Formula; Symmetry; Functional; Result
In3PdY2; Pmm2, no. 25; r²SCAN; "magnetisation 0.019 T; spin polarisation at Fermi level 13 %"
HfPuCl6; C2/m, no. 12; r2SCAN+rVV10; "magnetisation 0.32 T; spin polarisation at Fermi level 100 %"
RhCeTe; F-43m, no. 216; r²SCAN; magnetisation 0.16 T
MnAg8Se6; Pmn2_1, no. 31; r²SCAN; "magnetisation 0.10 T; spin polarisation at Fermi level 99 %"
RbTl2MoF6; P21/c; r2SCAN+U; magnetisation 0.18 T
Co2Y5Te2; Cmcm, no. 63; r2SCAN+rVV10; "magnetisation 0.011 T; spin polarisation at Fermi level -4 %"
Sc2S; P4/nmm, no. 129; r²SCAN; "magnetisation 0.071 T; spin polarisation at Fermi level 11 %"
NpO2(SO4); P21/c; r2SCAN+U; magnetisation 0.094 T